First-principles data

Cu₂Ni [#164], (0001) surface plane, 18.4-Å-thick slab by LDA → density of states within about 0.2 eV of the Fermi energy 0.604 states/eV per atom
SnZnCa [#186], (101̄0) surface plane, 12.0-Å-thick slab by GGA-PBEsol → density of states within about 0.2 eV of the Fermi energy 0.484 states/eV per atom
Sc₂PBi [#166], (112̄0) surface plane, 9.5-Å-thick slab by BEEF-vdW → density of states within about 0.2 eV of the Fermi energy 0.555 states/eV per atom
Ti₂HfC₂N [#107], (1 1 0) surface plane, 4.4-Å-thick slab by HSE03+SOC → density of states within about 0.2 eV of the Fermi energy 0.226 states/eV per atom
Ta2NbGa2 [P4/mbm], (100) surface, 13.7 Å film by HSE → density of states within about 0.2 eV of the Fermi energy 0.446 states/eV per atom
InAg [#191], (101̄0) surface plane, 13.1-Å-thick slab by HSE (remark: doubtful) → density of states within about 0.2 eV of the Fermi energy 0.341 states/eV per atom
Ga₂ZnBa₈ [#12], (1 1 0) surface plane, 16.4-Å-thick slab by GGA-PBEsol → density of states within about 0.2 eV of the Fermi energy 1.076 states/eV per atom
WNiP₂ [#194] by r²SCAN → density of states within about 0.2 eV of the Fermi energy 0.252 states/eV per atom